orthorhombic germanous chloride [No. 62] by LDA → highest zone-centre vibration of the computed cell 451.3 cm⁻¹
hexagonal N2Sc4SeSn [No. 187] by MACE-MPA-0 (machine-learned potential) → lowest optical phonon at the zone centre (negative if imaginary) 69.60 cm⁻¹
tetragonal AuGa5Te8 [No. 111] by PBEsol (remark: doubtful) → lattice thermal conductivity along the c axis at 300 K 0.996 W/(m K), mean lattice thermal conductivity at 300 K with a single isotope of each element 1.720 W/(m K)
rhombohedral B2O6SiZn [No. 148] by HSE06 → calculated band gap 7.2 eV
tetragonal BeGe2MgP4 [No. 82], -2.4% biaxial strain in the (001) plane by HSE06 → volume 19 Å³ per atom
rhombohedral AlAsInP [No. 160] by PBEsol on HSE06 bands + spin-orbit coupling → electron mobility at 300 K (mean over directions) 1096 cm²/(V s), electron mobility at 300 K (in the basal plane) 1090 cm²/(V s), electron mobility at 300 K (along c) 1107 cm²/(V s), hole mobility at 300 K (mean over directions) 188.0 cm²/(V s), hole mobility at 300 K (in the basal plane) 234.2 cm²/(V s), hole mobility at 300 K (along c) 95.56 cm²/(V s)
RuRh2Al4 [Cmmm] by r2SCAN → electron-phonon coupling constant λ 0.317, electrons' mean free path at 300 K 11.02 nm
orthorhombic CoCuPd8 [No. 65], at 3 GPa by SevenNet-0 (machine-learned potential) → lowest optical phonon at the zone centre (negative if imaginary) 82.08 cm⁻¹
tetragonal magnesium germanium diphosphide [No. 115] by PBEsol → volume 22 Å³ per atom
tetragonal Cu2In [No. 129] by HSE06 → density of states within about 0.2 eV of the Fermi level 0.284 states/eV per atom
Rb2Pt [Fm-3m] by r2SCAN → volume 41 Å³ per atom
rhombohedral lithium aluminum disulfide [No. 166] by HSE06 (remark: doubtful: the cell is unstable against strain in DFT) → elastic constant C11 118.1 GPa, elastic constant C12 32.51 GPa, elastic constant C13 19.75 GPa, elastic constant C33 196.2 GPa, elastic constant C44 -16.09 GPa
rhombohedral Al3BSb4 [No. 160], at 1.5 GPa by PBEsol → volume 26 Å³ per atom
LaCd [Cmcm] by HSE06 → lowest optical phonon at the zone centre (negative if imaginary) 65.79 cm⁻¹
rhombohedral Be3S2Se2Zn [No. 160] by HSE06 → calculated band gap 2.8 eV
rhombohedral Al5As3N2 [No. 160], on the lattice of Ga5N2As3 by HSE06 → calculated band gap 0.0 eV
trigonal Cu3Ge2Rh4 [No. 164] by r2SCAN (remark: without LO-TO splitting) → top optical phonon 250 cm⁻¹
tetragonal At2Cs2K2O [No. 139], on the lattice of Cs2Rb2OAt2 by PBEsol → calculated band gap 1.1 eV
trigonal Au2CaGa2Sr [No. 164], +1.5% uniaxial strain along [1-100] by HSE06 → volume 24 Å³ per atom
hexagonal AlNiZnZr [No. 187] by PBEsol+DMFT → largest lasting moment of a d shell in the paramagnet 0.037 μB, largest instantaneous moment of a d shell 0.994 μB, mass enhancement of the quasiparticles 1.103
PbHgSeTe [P-6m2], on the lattice of SnHgSeTe by optB88-vdW → density of states within about 0.2 eV of the Fermi level 0.161 states/eV per atom
Sr2AuAs [Fm-3m] by HSE06 → calculated band gap 0.8 eV
cubic OPtSc3 [No. 221] by r2SCAN → volume 16 Å³ per atom
CuPt-ordered GaInP2 [No. 160], +1% biaxial strain in the (10-10) plane by r2SCAN → lattice constant c 19.95 Å, density 4.399 g/cm³, mean distance to the nearest neighbour 2.419 Å, shortest distance from In to its first shell of neighbours 2.509 Å, longest distance from In to its first shell of neighbours 2.572 Å, strain normal to the (10-10) plane -0.655 %